| Crystal | Space group | System | Method | Result |
|---|---|---|---|---|
| In2Ag3Sn2 | C2/m | +2.25% shear strain between [100] and [010] | DFT-r2SCAN | N(E) within ~0.2 eV of E_F 0.313 states/eV per atom |
| PtCo3GeSi3 | Pm | (001) biaxial strain, ε = -1.2% | DFT-PBEsol | DOS at E_F 0.286 states/eV per atom |
| Cu2AgSn | Fm-3m | +0.75% biaxial strain in the (001) plane | MACE-MPA-0 (machine-learned potential) | volume 16.1 Å³ per atom |
| ZrNb2PdSi4 | Pm | - | DFT (LDA) | calculated band-gap energy 0.00 eV |
| anhydrite (CaSO4) | Cmcm | -2.4% biaxial strain in the (001) plane | HSE06@PBE | calculated band-gap energy 8.30 eV |
| MnCoNi | I4mm | - | DFT-r2SCAN | N(E) within ~0.4 eV of E_F 1.032 states/eV per atom; highest spin magnetic moment among all atomic sites 3.094 μ_B |
| NbW2MoSe8 | P-6m2 | cell parameters taken from NbW2MoS8 | r²SCAN+rVV10 | calculated band-gap energy 0.00 eV |
| CaZrP2 | R-3m | - | DFT-PBE | volume 21.2 Å³ per atom |
| TaMoSe2Te2 | P3m1 | (0001) biaxial strain, ε = -1.2% | rev-vdW-DF2 | volume 23.3 Å³ per atom |
| TaSn2Te6 | P-3m1 | - | r²SCAN+rVV10 | calculated band-gap energy 0.00 eV |
| CaVS3 | P4mm | - | DFT-PBEsol | calculated band-gap energy 0.00 eV |
| Rb4Mn3O6 | P-1 | - | PBE+U | lattice constant a 5.917 Å; length of lattice vector b 6.144 Å; lattice constant c 8.262 Å |